DFT results

1. BIrLi (space group Fddd): r2SCAN states at the Fermi level per eV per atom of its element (Ir 5d) 0.12, states at the Fermi level per eV per atom of its element (B 2p) 0.086
2. PrZn11 (space group I4_1/amd): r2SCAN states at the Fermi level 0.23 per eV per atom
3. CuMg2Sc3 (space group P4/mmm): r2SCAN interband ε2 (0.5 eV) 64, interband ε2 (0.75 eV) 42, interband ε2 (1 eV) 36, interband ε2 (1.25 eV) 22, interband ε2 (1.5 eV) 19, interband ε2 (2 eV) 13
4. Cs4Pu3S8Sc (space group R-3m): r²SCAN+rVV10 shifted to the HSE06 gap refractive index at 589 nm (across c) 2.78, refractive index at 589 nm (along c) 2.26
5. GaIr3Zr2 (space group P6_3/mmc): r2SCAN electrons per atom (filled shells, Zr 4d) 2.9, band centre from the Fermi level (filled shells, Zr 4d) -2.84 eV, electrons per atom (filled shells, Ir 5d) 8.0, band centre from the Fermi level (filled shells, Ir 5d) -3.31 eV, electrons per atom (filled shells, Ga 4s) 1.1, band centre from the Fermi level (filled shells, Ga 4s) -7.91 eV
6. ScHf2Zr (space group R3m): r2SCAN reflectance (450 nm) 50 %, reflectance (550 nm) 55 %, reflectance (633 nm) 55 %, reflectance (650 nm) 55 %
7. CuLa2Rh4Sb3 (space group P-4m2): r2SCAN plasma frequency 2.94 eV, rms Fermi velocity 4.02 ×10⁵ m/s, resistivity times mean free path 24.6 ×10⁻¹⁶ Ω m², lowest plasma frequency 2.07 eV, highest plasma frequency 3.30 eV, resistivity times mean free path along best axis 19.1 ×10⁻¹⁶ Ω m²
8. ScMgPdGa (space group F-43m): r2SCAN nearest neighbours (Mg–Pd) 2.83 Å, nearest neighbours (Sc–Ga) 2.83 Å, nearest neighbours (Sc–Pd) 2.83 Å